First-principles data

Formula	Case	Method	Result
CHCO on Ru(10-11)	-	rev-vdW-DF2	d_min(C–Ru), adsorbate C to surface Ru 2.04 Å; d_min(O–Ru), adsorbate O to surface Ru 2.17 Å; C-H bond length of the adsorbed species 1.10 Å; C–C bond distance in the adsorbate 1.40 Å; C-O bond length of the adsorbed species 1.34 Å
CF3COOH adsorbed at the bare (110) facet of RuAl	undissociated, 1.00 molecules/nm²	vdW-DF2	d_min(C_ads-Ru_surf) 2.13 Å
C2H4 on the Ru/Si-terminated CsCl-type RuSi(110) surface	-	rev-vdW-DF2	d_min(C–Ru), adsorbate C to surface Ru 2.28 Å; C-H bond length of the adsorbed species 1.09 Å; C–C bond distance in the adsorbate 1.40 Å